Computed values

formula & symmetry & theory & CIELAB lightness L* & a* (CIELAB colour) & colour coordinate b* & chroma (C*$_{ab}$) \\
\hline
hexagonal Mo$_{4}$GaGeC$_{2}$ & No. 187 & r2SCAN meta-GGA & 78 & 7 & 6 & 9 \\
tetragonal SrAlSn$_{3}$ & No. 107 & r2SCAN meta-GGA & 82 & 3 & -4 & 5 \\
tetragonal CeSi$_{2}$ & No. 141 & r2SCAN meta-GGA & 78 & 3 & -1 & 3 \\
orthorhombic MgCu$_{6}$In & No. 38 & r2SCAN meta-GGA & 88 & 6 & 19 & 20 \\
orthorhombic LaAu$_{3}$Al$_{2}$ & No. 63 & r2SCAN meta-GGA & 77 & 0.00 & 2 & 2 \\
rhombohedral MgIn(BO$_{3}$)$_{2}$ & No. 148 & r2SCAN meta-GGA & 33 & -3 & 10 & 10 \\
CuAu5Bi & P4/mmm & r2SCAN meta-GGA & 86 & -1 & 6 & 6 \\
cubic LaNi$_{4}$Zn & No. 216 & r2SCAN meta-GGA & 81 & -1 & 13 & 13 \\
Pa & I4/mmm & r2SCAN meta-GGA & 89 & 0.00 & 7 & 7 \\
hexagonal Hf$_{2}$GeSb & No. 194 & r2SCAN meta-GGA & 74 & -3 & 3 & 4 \\
cubic PbMnO$_{3}$ & No. 221 & r2SCAN+U & 47 & -1 & -1 & 2 \\
Ti2WAl & Fm-3m & r2SCAN meta-GGA & 79 & 2 & 2 & 3 \\